According to HSE03, Ta2RhCu5 (Amm2) has a theoretical band gap of 0.00 eV.

According to LDA, Nb₂Fe (I4/mmm) has a magneto-crystalline anisotropy energy (MAE) per volume (positive values favour an easy axis) of -0.100 MJ/m³, an orbital part of the moment on the most strongly magnetic element of 0.017 Bohr magnetons, a Poisson's ratio from the Hill-averaged bulk and shear moduli of 0.415, a vL (polycrystal) of 5.447 km s⁻¹, a shear sound speed (polycrystalline) of 2.072 km s⁻¹ and a θD^el of 284.8 K.

According to MN15-L, BaBiN₃ (Pm-3m) has a density of electronic states g(E) within roughly 0.4 eV on either side of the Fermi level of 0.978 states/eV per atom.

According to r2SCAN, BaCa₂Zn₂Cd₂ (R-3m) has a theoretical density of 4.520 g/cc, a mean distance to the closest neighbouring atom of 3.010 angstrom, a lattice parameter a of 4.775 angstrom, a c-axis length of 31.99 angstrom and a Cd–neighbour distance averaged over the 3 closest atoms of 2.757 angstrom.

According to SevenNet-0 (machine-learned potential), CoRuNiAl (P4/mmm) (m/n superlattice, m = 2, n = 2) has a Hill-averaged shear modulus GH of 52.87 GPa, a Young's modulus (Voigt–Reuss–Hill average) of 145.5 GPa, a Poisson's ratio from the Hill-averaged bulk and shear moduli of 0.376, a vL (polycrystal) of 5.641 km s⁻¹, a shear sound speed (polycrystalline) of 2.518 km s⁻¹ and a θD^el of 367.1 K.

According to PET-MAD-S 1.6 (machine-learned potential), Sr₂AlInBi₄ (P4/mmm) (m/n superlattice, m = 1, n = 1) has an elastic modulus C44 of 18.88 GPa, a Poisson's ratio from the Hill-averaged bulk and shear moduli of 0.363, a vL (polycrystal) of 2.613 km s⁻¹, a shear sound speed (polycrystalline) of 1.213 km s⁻¹ and a θD^el of 130.4 K.

According to r2SCAN, Sr₂Y₂O₄IBr (P4mm) (m/n superlattice, m = 2, n = 2) has a formation energy from the elements of -3.14 eV per atom.

At the r2SCAN level, CaPdAlGe (R3m) shows a volume of 20.9 Å³/atom.

At the LDA level, Ta₃FeNi (Cmmm) (m/n superlattice, m = 1, n = 1) shows a density of electronic states g(E) within roughly 0.4 eV on either side of the Fermi level of 1.059 states/eV per atom, a spin polarization P close to the Fermi level of -15.57 % and a maximum atom-resolved spin moment of 1.334 Bohr magnetons.

At the BEEF-vdW level, Co₂PtPdCu₂ (P-4m2) shows a magnetic moment of 0.73 μB/atom.

At the MS-B86bl level, Nb₆GeSb (Pm-3) (m/n superlattice, m = 1, n = 1) shows a volume of 17.6 Å³/atom.

At the r2SCAN level, Hf2Zr2C (P4mm) (2 + 2 superlattice) shows a theoretical band gap of 0.00 eV.